| compound | space group | system | functional | lowest optical phonon at the zone centre (negative if imaginary) [cm⁻¹] |
|---|---|---|---|---|
| Th2Pd | I4/mcm | at the lattice parameters of Th2Cu | DFT (r2SCAN) | 64.40 |
| zinc-blende AlP | - | (001) plane strained biaxially by +1.6% | DFT (PBE) | 416.8 |